First-principles data

Formula & Space group & Theory & Formation energy [eV/atom] \\
\hline
AgAu4Zn7 & P-1 & DFT-r2SCAN & -0.13 \\
HfRh2Pt8 & C2/m & DFT-r2SCAN & -0.42 \\
Fe4CoRh3 & P4/mmm & DFT-r2SCAN & -0.22 \\
ordered Rb0.5K0.25Na0.25H & Cmcm & DFT-r2SCAN & -0.21 \\
La2Ni2Rh & Immm & DFT-r2SCAN & -0.44 \\
NaSb5O8 & P-1 & DFT-r2SCAN & -1.49 \\
LaScAg & P4/nmm & DFT-r2SCAN & -0.18 \\
La2Ni3RhSb4 & P-4m2 & DFT-r2SCAN & -0.78 \\